Calculated properties

r2SCAN+rVV10 run on glassy SrTiO3, reaction Sr-O + H2 → Sr-H + H-O of one molecule with one Sr-O bond, lowest found in a search over such bonds (remark: barely checked against measurements; a learned potential made the glass; probably about 0.2 eV too low, to judge by coupled cluster on molecules; the search is unsure in glasses with a metal; reducing the cations instead may be far more favourable; the attacked bond doesn't fully break) finished: transition-state energy (relative to the free gas and the empty glass) = 0.27 eV
HSE06-D3(BJ)//r2SCAN+rVV10 run on CuCl(110), ligand transfer Cl* + Hdmae → dmae* + HCl (dmae = 2-dimethylaminoethoxide), which hands dmae to a top Cu atom (originally bonded to 3 Cl), 1.60 nm² cell (remark: r2SCAN+rVV10 missed its lab check on barriers; a bond has opened before the start, over an unknown barrier; a lower path may exist; the saddle may be that of another motion; the whole slab distorted, so it may not be the real surface) finished: transition-state energy (relative to the separated reactants) = 1.05 eV, reverse barrier (from the adsorbed products) = -0.02 eV
PBE0-D3(BJ) on r2SCAN+rVV10 geometries run on glassy GeO2, reaction Ge-O + HCl → Ge-Cl + H-O of one molecule with one Ge-O bond, mean over 3 typical bonds (remark: barely checked against measurements; a learned potential made the glass; probably about 0.2 eV too low, to judge by coupled cluster on molecules; at some sites the attacked bond doesn't fully break; a higher saddle may lie on the way; at some sites a higher saddle may lie on the way) finished: transition-state energy (relative to the free gas and the empty glass) = 0.79 eV, activation barrier (from the molecule's lowest state beside the bond) = 1.08 eV
rev-vdW-DF2 on r2SCAN+rVV10 geometries run on glassy GeS2, reaction Ge-S + NH3 → Ge-NH2 + H-S of one molecule with one Ge-S bond, at one 2.15 Å bond picked for a low transition state, with the attacked Ge bonded to 3 S, and the leaving S to 2 Ge at an angle of 105° to the bond (remark: barely checked against measurements; a learned potential made the glass; probably about 0.2 eV too low, to judge by coupled cluster on molecules; the highest of 2 saddles) finished: transition-state energy (relative to the free gas and the empty glass) = -0.16 eV, activation barrier (from the molecule's lowest state beside the bond) = 1.57 eV
r2SCAN on r2SCAN+rVV10 geometries run on amorphous SiOCN network in which 11% of the atoms are hydrogen (simulation cell Si40O40N18C10H14), reaction Si-C + HCl → Si-Cl + H-C of one molecule with one Si-C bond, at one 2.02 Å bond picked as typical, with the attacked Si bonded to 2 O and 2 C, and the leaving C to 4 Si at angles of 100°, 110° and 122° to the bond (remark: barely checked against measurements; the glass is a bond-switching model; other bonds change too; probably about 0.2 eV too low, to judge by coupled cluster on molecules; the highest of 2 saddles) finished: transition-state energy (relative to the free gas and the empty glass) = 2.04 eV, activation barrier (from the molecule's lowest state beside the bond) = 2.17 eV
rev-vdW-DF2 on r2SCAN+rVV10 geometries run on amorphous Al2SiO5, reaction Al-O + NH3 → Al-NH2 + H-O of one molecule with one Al-O bond, lowest found in a search over such bonds (remark: barely checked against measurements; a learned potential made the glass; probably about 0.2 eV too low, to judge by coupled cluster on molecules; the search is unsure in glasses with a metal; the attacked bond doesn't fully break) finished: transition-state energy (relative to the free gas and the empty glass) = -0.28 eV
rev-vdW-DF2//r2SCAN+rVV10 run on H-precovered InN(0001), reaction site excepted, reaction AlCH3(g) + NH2* → NH(AlH(CH3))* (insertion in a surface bond) at a surface In atom, H on three top atoms in four, a neighbouring In bears H, 1.30 nm² cell (remark: not checked against measurements; the path was followed in a higher electronic state; the surface rearranged as it relaxed) finished: transition-state energy (relative to the separated reactants) = -2.06 eV, reverse barrier (from an intermediate) = 0.65 eV
r2SCAN on r2SCAN+rVV10 geometries run on glassy GeSe, reaction Ge-Se + HF → Ge-F + H-Se of one molecule with one Ge-Se bond, mean over 3 typical bonds (remark: barely checked against measurements; a learned potential made the glass; probably about 0.2 eV too low, to judge by coupled cluster on molecules; many such bonds gave no path; at some sites the attacked bond doesn't fully break) finished: transition-state energy (relative to the free gas and the empty glass) = 1.22 eV, activation barrier (from the molecule's lowest state beside the bond) = 1.20 eV